TASK run on Cd4Mg4Se5Te3 [Pm, No. 6], Na_{Mg} defect (site 2 of 4), sublattice concentration 1/8 (remark: doubtful) finished: total magnetization of the cell = 0.112 Bohr magnetons, largest local spin magnetic moment μ_spin = 0.039 Bohr magnetons
r²SCAN+rVV10 run on RhTaBaO6 [P312, No. 149], Cl_{O} defect, dopant: Cl, 5.56% finished: total magnetization of the cell = 5 Bohr magnetons, largest local spin magnetic moment μ_spin = 0.966 Bohr magnetons
DFT (r2SCAN) run on KCsSeF6 [P312, No. 149], neutral Li_{i} defect, periodic cell with 27 atoms finished: total magnetization of the cell = 1 Bohr magnetons, largest local spin magnetic moment μ_spin = 0.185 Bohr magnetons
DFT-PBEsol run on BiIn2LaTe4 [P2/m, No. 10], Ti_{Bi} defect, sublattice concentration 1/4 finished: total magnetization of the cell = 0.951 Bohr magnetons, largest local spin magnetic moment μ_spin = 0.785 Bohr magnetons